{"formula": "zincblende Ge0.5Si0.5", "sg": "F-43m, cubic", "case": "platinum replacing germanium", "xc": "r2SCAN with HSE06 band edges", "no. of unpaired e⁻ (charge +1)": 1, "no. of unpaired e⁻ (charge 0)": 0.00, "no. of unpaired e⁻ (charge -1)": 1, "no. of unpaired e⁻ (charge -2)": 0.00}
{"formula": "BaSrCu2Se2F2", "sg": "P4mm, tetragonal", "case": "copper vacancy", "xc": "r2SCAN with HSE06 band edges", "charge-state transition level (0/-) referenced to the VBM [eV]": 0.10, "charge-state transition level (0/-) under the CBM [eV]": 2.43}